Calculated properties

RuAl (Pm-3m), free-standing 0.78 nm thick (111) film, 9 atomic layers, both faces Al-terminated, with 6.5 O atoms/nm² adsorbed in an ordered layer on the top face, 300 K, current along [10-1], by projection on atomic spheres
functional: r2SCAN
proportion of the total ballistic conductance G_bal in the oxygen adlayer: 9.0 %
G_layer/G_total (ballistic, layer 1 from the top, Al): 1.8 %
G_layer/G_total (ballistic, layer 2 from the top, Ru): 24.5 %
G_layer/G_total (ballistic, layer 3 from the top, Al): 0.9 %
G_layer/G_total (ballistic, layer 4 from the top, Ru): 11.3 %
G_layer/G_total (ballistic, layer 5 from the top, Al): 0.5 %

perovskite SrTiO₃ with 1 Ti replaced by Nb and 1 O by N in a supercell of 8 formula units, stress-free P1 cell, most stable ordering found, pseudocubic frame with a ≤ b ≤ c, single-domain state at 0 K, strain held fixed
functional: r2SCAN+rVV10 with PBEsol's Born charges and ε∞
remark: this method missed its lab check; a very soft mode makes the permittivity uncertain along one axis; the cell is polar, so this may be a frozen ferroelectric's response; omits the quantum motion that keeps real SrTiO3 non-polar
minimum principal static relative permittivity: 68.6
intermediate principal value of the static permittivity tensor: 216
max. principal static k-value: 411

the gas-phase dissociative ionization e⁻ + ReO3Cl → ReO2Cl⁺ + O + 2 e⁻
functional: B2GP-PLYP-D3(BJ)//ωB97X-D3(BJ)
remark: not checked against measurements
0 K thermochemical limit for the reaction: 15.88 eV

the gas-phase reaction ReCp(C2Me2)(CO)2 → ReCp(C2Me2)(CO) + CO, C2Me2: 2-butyne
functional: a collision-limit estimate on ωB97M(2)//PBE0-D3(BJ)
remark: not checked against measurements
upper limit of log10 k∞ (k∞ in s⁻¹) at 200 °C: 3.3
upper limit of log10 k∞ (k∞ in s⁻¹) at 300 °C: 6.0
upper limit of log10 k∞ (k∞ in s⁻¹) at 400 °C: 7.9

gas-phase reaction CoCp(CO)2 + Si(OH)4 → Co(OSi(OH)3)(CO)2 + CpH, second reactant: a molecular model of a silanol, in a model with no Si-H; surface modeled: silica
functional: PBE0-D3(BJ)//ωB97X-D3(BJ)
remark: not checked against measurements; part of the path wasn't followed, so the barrier may be higher
Δ‡H at 298 K (singlet PES, referenced to separated reactants): 131.5 kJ mol⁻¹

bare (001) face of TiSi₂ in the C54 structure (Strukturbericht notation), reaction MoCl5 → MoCl4* + Cl* at a full inhibitor layer of butylphosphonic acid (bound by BuPO3H2 → PC4H10O3* + H*; 3.8 per nm²), less one molecule per cell,, 10 Pa gas pressure, 1.57 nm² cell
functional: transition-state theory on optB88-vdW//r2SCAN+rVV10
remark: not checked against measurements; an unconfirmed saddle; other bonds change too; the slab has a lower form; with estimated vibrations
log10 of the reverse rate constant in s⁻¹ at 400 °C: 5.9
log10 of the reaction probability at 400 °C: 0.0

H-covered Si₀.₅Ge₀.₅(100) surface (2×1, 1 H on each dimer atom), etch step (*Ge)2(*SiH)GeH + NF2(g) → (*Ge)2(*SiH)Ge• + NHF2(g) (NF2• taking H), A_cell = 1.22 nm²
functional: transition-state theory on RPBE//r2SCAN+rVV10
remark: r2SCAN+rVV10 missed its lab check on barriers; one random arrangement of the alloy; semilocal DFT tends to lower or remove radicals' barriers
log10 of the reaction rate per free site in s⁻¹ from the gas phase at 1 Torr and 25 °C: -3.0
log10 of the reaction rate per free site in s⁻¹ from the gas phase at 1 Torr and 250 °C: -0.6
log10 of the reaction rate per free site in s⁻¹ from the gas phase at 1 Torr and 600 °C: 0.9

gaseous FeF2(CO)3⁻, doublet, anion of: tricarbonyldifluoroiron
functional: PBE0-D3(BJ)//ωB97X-D3(BJ)
remark: the quartet is spin-contaminated, so the true gap may differ much; a ground state's spin is unsure
quartet–doublet electronic energy gap (E_Q − E_D): 0.26 eV